Calculations on orthorhombic Ta4VW (Pmmm, orthorhombic) (periodic 1/1 multilayer) with r2SCAN yield an average distance from W to its 8 nearest neighbors of 2.777 Å.